First-principles data

Q: What does DFT-PBEsol give for an isolated sheet of TaAsCl (remark: without LO-TO splitting)?
A: The maximum zone-center phonon frequency (no LO-TO splitting) is 311 cm^-1.